Calculated properties

monoclinic GaInO4Zn [P2/m], Fe_{Ga} defect, ordered cation sublattice, most stable configuration taken separately for each charge state / DD-r²SCAN (remark: the supercell may bias an open shell's anisotropy; not checked against measurements) / P_min (q = 0), lowest principal value of the elastic dipole tensor Pij (P > 0 for expansion): 1.6 eV / intermediate principal elastic dipole component, charge 0 (sign convention: positive = expansive): 1.9 eV / maximum eigenvalue of the elastic dipole tensor Pij for q = 0 (positive = expansive): 2.4 eV
an isolated pair of neutral S and K atoms, lowest electronic state found, classical scattering by the repulsive part of the potential, by centre-of-mass energy / scalar-relativistic PBE0 (remark: not checked against measurements) / transport cross-section σtr at E = 100 eV: 3.40 Å² / transport cross-section σtr at E = 300 eV: 1.96 Å² / transport cross-section σtr at E = 1000 eV: 0.849 Å² / transport cross-section σtr at E = 3000 eV: 0.367 Å²